## hexagonal HfLa$_{3}$Sb$_{5}$ (space group P6$_{3}$/mcm), neutral Sb vacancy (7-fold site), 36-atom cell
DFT (PBEsol) results
electronic DOS in a window of about ±0.4 eV centered on the Fermi energy: 0.347 states/eV per atom

## SrAuAs (space group I41md), (110) surface, 4.6 Å film
HSE06 hybrid DFT results
conduction band minimum below the vacuum level: 3.27 eV

## rhombohedral TaSe$_{2}$H (space group R3m), two-dimensional structure, 3 layers
DFT-LDA results
remark: doubtful
conduction band minimum below the vacuum level: 4.05 eV

## cubic AlFeCo$_{2}$ (space group Fm-3m), Pb-for-Co substitution, 1 in 16
HSE06 hybrid DFT results
electronic DOS in a window of about ±0.4 eV centered on the Fermi energy: 0.131 states/eV per atom
spin polarization around the Fermi energy: 74.63 %
largest atomic spin magnetic moment: 3.273 μ_B

## B11 AuTi (100), 6.6 Å film
HISS results
work function: 3.67 eV

## orthorhombic Fe$_{4}$Ti$_{3}$ZrH$_{4}$ (space group Fmm2)
r2SCAN meta-GGA results
average nearest-neighbor distance ⟨d$_{NN}$⟩: 1.882 Å
unit-cell parameter a: 5.901 Å
lattice parameter b: 8.583 Å
c: 9.238 Å
average bond length from Ti to its 4 closest atoms: 2.157 Å
average bond length from Zr to its 4 closest atoms: 2.210 Å

## rhombohedral In$_{2}$Cd$_{2}$O$_{5}$ (11-20) (space group R3m), 3.5 Å film
HSE06 hybrid DFT results
surface energy: 0.70 J/m2

## monoclinic ordered HfTe$_{0.5}$Se$_{2.5}$ (space group Pm)
rVV10 results
B$_{0}$: 39 GPa

## orthorhombic MoYN$_{3}$ (space group Pmc2$_{1}$)
DFT (PBEsol) results
ΔE$_{f}$: -0.99 eV per atom

## monoclinic SnVSSe$_{3}$ (space group Pm)
r²SCAN+D3(BJ) results
ΔE$_{f}$: -0.61 eV per atom

## rhombohedral hexalithium uranate (Li$_{6}$UO$_{6}$) (space group R-3m), (10-11) surface plane, 15.5 Å film
HSE06 hybrid DFT results
surface energy: 0.47 J/m2

## double perovskite Sr2AlTaO6 (space group Fm-3m), In substituting for Sr, 1 in 8
r2SCAN meta-GGA results
energy of substitution: 6.10 eV

## tetragonal PdSr$_{2}$ (101) (space group I4/mcm), 12.7 Å film
HSE06 hybrid DFT results
work function: 2.58 eV

## NiAsO2 (space group P1), neutral Ni vacancy (next to 3 As and 2 O), 32-atom cell, from the pure elements
r²SCAN+rVV10 results
remark: not the ground state; doubtful: it includes the strain energy of another functional's geometry
energy of formation: 1.09 eV

## triclinic Sc$_{6}$Ge$_{2}$PS$_{3}$ (space group P-1), Se-for-S substitution (site 1 of 2), 1 in 9
GAM results
remark: doubtful: it includes the strain energy of another functional's geometry
energy of substitution: 0.59 eV

## trigonal Ga$_{3}$Rh$_{2}$Ru (space group P-3m1), neutral Ga vacancy (next to 7 Rh and 1 Ru), 36-atom cell
r²SCAN+D3(BJ) results
remark: doubtful
electronic DOS in a window of about ±0.4 eV centered on the Fermi energy: 0.320 states/eV per atom